Simulation summary

According to PBEsol, the (110) surface plane of tetragonal Au<sub>5</sub>Cu<sub>4</sub>Ge (space group P4/mmm, #123) (d<sub>slab</sub> = 6.6 Å) has a work function φ of 5.05 eV.
At the r2SCAN+SOC level, the (100) surface plane of monoclinic RuRh<sub>2</sub>Pt<sub>6</sub> (space group C2/m, #12) (d<sub>slab</sub> = 8.2 Å) shows a work function φ of 5.11 eV.
According to PBEsol, the (010) surface plane of orthorhombic Ca<sub>6</sub>AuZn<sub>5</sub> (space group Cmmm, #65) (d<sub>slab</sub> = 15.3 Å) has a work function φ of 3.19 eV.
According to PBEsol, the (010) surface of SnSi3C (space group Imm2) (5.6 Å film) has a work function φ of 4.45 eV.
At the r2SCAN+D3(BJ) level, a freestanding sheet of monoclinic Nb<sub>2</sub>RhS<sub>6</sub> (space group C2/m, #12) (number of layers: 1) (remark: doubtful) shows a work function φ of 6.13 eV.
According to r2SCAN, the (110) surface plane of tetragonal TiHfNbC<sub>3</sub> (space group I4mm, #107) (d<sub>slab</sub> = 8.9 Å) has a work function φ of 3.83 eV.
According to MS-B86bl, the (101) surface of VW (space group P4/nmm) (8.2 Å film) has a work function φ of 4.09 eV.
According to PBEsol, the (100) surface plane of tetragonal GdOs<sub>2</sub>Si<sub>2</sub> (space group I4/mmm, #139) (d<sub>slab</sub> = 8.3 Å) has a work function φ of 4.49 eV.